Calculated properties

formula  case  functional  remark  result
Mo_Rh defect 2.3 Å beneath the Al/Rh-terminated (110) surface of RhAl  -  rev-vdW-DF2  -  vertical position of Mo above the clean surface's outermost atoms -2.09 angstrom; Mo displacement from the ideal lattice site 0.16 angstrom; minimum Mo–Al interatomic distance 2.62 angstrom; minimum Mo–Rh interatomic distance 2.89 angstrom; Bader effective charge of Mo -1.12 e; maximum displacement of the host atoms 0.12 angstrom
the reaction TiF* + H* → Ti* + HF* on Si/Ti-terminated C54-TiSi2(131) (axes a < b < c)  -  harmonic transition-state theory on rev-vdW-DF2  this method missed its lab check on barriers; only an estimate, as no saddle converged  log10 of the forward reaction rate per site in s⁻¹ at unit coverages and 200 °C -7.5; log10 of the forward reaction rate per site in s⁻¹ at unit coverages and 300 °C -3.8; log10 of the forward reaction rate per site in s⁻¹ at unit coverages and 400 °C -1.1; log10 of the backward rate constant in site⁻¹ s⁻¹ at 300 °C and unit coverages 13.1
bare NiSi (010) substrate (Pnma axes, b < a, c)  surface Si atom (bonded to 4 Ni and Si, and to O of the adsorbate; 0.2 Å above the adsorbate-free surface's top heavy atom; one of 2 alike) beside reacted H2O2 (split into 2 × OH (on Si)), at a coverage of 0.89/nm²  r2SCAN ΔSCF on r2SCAN+rVV10 geometries  its lab check passed, but had no case like this; the thin slab distorts; the surface is metastable, as it has a lower form; other products may be lower  binding energy E_b of the silicon 2p3/2 level with respect to the Fermi energy after calibration to one experimental line 99.78 eV; Si 2p3/2 CLS relative to the substrate component 0.21 eV; initial-state contribution to the substrate-referenced silicon 2p3/2 binding-energy shift -0.08 eV; relaxation contribution to the Si 2p3/2 chemical shift with respect to the substrate peak 0.29 eV
GeCl4 on β-Si3N4(0001) with surface coverages of 6.0 NH2/nm² and 6.0 NH/nm²  undissociated, 0.67 molecules/nm²  r2SCAN+rVV10  a bond of the surface opens  shortest bond length between an Ge atom of the adsorbate and an N atom of the surface 1.85 angstrom; shortest N-H···Cl hydrogen bond length, from surface H to acceptor Cl 2.38 angstrom; largest change in Ge-Cl bond length on adsorption 0.259 angstrom
reaction [Pt(H2O)4]²⁺ + C3H3N2⁻ ⇌ [Pt(C3H4N2)(OH)(H2O)2]⁺ + H2O in aqueous solution  ligand, in any protonation state: pyrazole  ωB97M-V/SMD//B3LYP-D4 with 12 explicit outer waters plus a DLPNO-CCSD(T) correction found without them  the same calculation in ωB97M-V/SMD missed its lab check; the method's mean absolute error on like measurements is 2.3 log units  log₁₀ K_bind (25 °C) 22.0
gaseous IrS2⁻  singlet, anion of: iridium disulfide  ωB97M-V//ωB97X-D3(BJ)  -  singlet–triplet electronic energy gap (E_T − E_S) 0.47 eV
OOH(ads) on W(110)  -  rev-vdW-DF2  some starts fell apart, so it may be short-lived  net atoms-in-molecules (AIM) charge of the adsorbate -0.59 e; ΔΦ (after minus before adsorption) at one adsorbate per 1.14 nm² 0.36 eV; highest adsorbate normal-mode frequency (harmonic approximation) 3300 cm⁻¹
amorphous In-Ga-Zn-O (In:Ga:Zn = 4:2:3)  O atom (bonded to 3 In and 1 Zn; 2.60 Å from the defect) at interstitial H (charge -1; as H on metal; nearest metals In at 1.8 Å, In at 2.0 Å, Ga at 2.1 Å, In at 2.6 Å and In at 3.5 Å)  LAK on r2SCAN geometries  such values missed their lab check; a learned potential made the glass; usually not the lowest form at this charge  ¹⁷O QCC (C_Q) 2.50 MHz